Computed values

formula; method; theoretical Eg^dir [eV]; observed
zinc blende AlP; PBE+D3; 3.34; smallest direct gap = 3.62 eV (zincblende, 298 K)